First-principles data

- substitutional W on the Hf site near the interface of amorphous HfO$_{2}$ on monolayer WS$_{2}$, 2.2 Å into the amorphous HfO2 from interface 1, at a site bonded to 7 O: r²SCAN+rVV10 (remark: one site in one model; one charge is only metastable; the defect moves or rebonds away from this site; not converged with the cell's size; its depth differs with its charge; the same calculation in HSE06 missed its lab check) thermodynamic charge transition level ε(+1/0) relative to the valence band maximum of monolayer WS$_{2}$ 1.93 eV, thermodynamic charge transition level ε(+1/-1) relative to the valence band maximum of monolayer WS$_{2}$ 1.81 eV